Computed values

## TaRh2Zn [I4/mmm], (100) surface, 4.1 Å film
WC results
density of states within about 0.2 eV of the Fermi level: 0.801 states/eV per atom